Simulation summary

formula	symmetry	case	functional	remark	result
NbSn3S7Se	P3m1	Bi_Sn (site 3 of 3), 1 of 9 replaced	PET-OMAD-S (machine-learned potential)	doubtful: it includes the strain energy of another functional's geometry	substitution energy 1.4 eV
Mg3Ag2Ga4Al2	P-3m1	(0001) slab, 12.2 Å slab	MACE-MPA-0 (machine-learned potential)	-	surface energy 0.5 J/m²